Computed values

RPBE at r2SCAN's lattice predicts that the carbon-zinc pair (CSi–ZnSi) in Si-I (trigonal C_3v center, charge q = -2) has an average C–Si bond length (3 bonds of the defect C, 64-site supercell, single k-point) of 1.948 Å.